DFT (PBEsol) predicts that Ca4Mn4Sn3Ge (I4mm) (on the lattice of Sr4Mn4Sn3Ge) has a ⟨d_NN⟩ of 2.850 Å and an average distance from the Ca site to its first coordination shell of 3.504 Å.

r2SCAN meta-GGA gives PdFe4Hf (F-43m) ([110]–[001] shear strain: +6.75%) a ⟨d_NN⟩ of 2.525 Å, a min. Hf–1NN distance of 2.788 Å and a maximum distance from Hf to its first-shell neighbors of 3.084 Å.

r2SCAN meta-GGA gives Al3Ga4P7 (R3m) (at the lattice parameters of Ga4Al3As7) a ⟨d_NN⟩ of 2.454 Å and an average of the 4 shortest interatomic distances from the P site of 2.456 Å.

r2SCAN meta-GGA gives VAu5 (P2/m) (+1.5% biaxial strain in the (001) plane, other dimensions held) a ⟨d_NN⟩ of 2.860 Å, a min. V–1NN distance of 2.859 Å and a maximum distance from V to its first-shell neighbors of 2.948 Å.